Simulation summary

r2SCAN run on IrAl3 (P63/mmc), Hg substituting for Al (3-fold site), 1.85% Hg finished: unit-cell edge length a = 4.286 Å, c = 7.741 Å, average distance from the dopant site to its 3 nearest neighbors = 2.681 Å, change in cell volume per atom = 0.696 %
r²SCAN+D3(BJ) run on TiPt3S8 (P-3m1), Sb substituting for Pt (site 1 of 2), 1 in 12 finished: substitution energy = 1.03 eV
PBEsol0 run on Cs3Li3Fe3AsS5 (P1), middle pair (remark: doubtful) finished: calculated largest eigenvalue gap in the neighborhood of the Fermi level = 1.569 eV, calculated highest occupied to lowest unoccupied eigenvalue gap = 1.569 eV
HSE06 run on cubic Ta3Sn (Pm-3n, #223), Ru dopant on a Sn site (Ru_Sn), 1 in 8 finished: substitution energy = -0.27 eV
r2SCAN run on hexagonal ScHf3Zr2 (P-62m, #189), neutral Zr-on-Sc antisite defect (Zr_Sc), 48-atom cell finished: average DOS within approximately ±0.4 eV of the Fermi level = 0.798 states/eV per atom
r2SCAN run on Fe3Al (Fm-3m), Ca substituting for Fe (next to 4 Al and 4 Fe), 1 in 24 (remark: doubtful) finished: substitution energy = 2.74 eV
SevenNet-l3i5+D3(BJ) (machine-learned potential) run on monoclinic Cd8O2SeS5 (Pm, #6) finished: mean atomic volume = 23.1 Å³ per atom
LAK run on triclinic Be2Sn2P3Bi (P1, #1) finished: calculated E_gap = 0.58 eV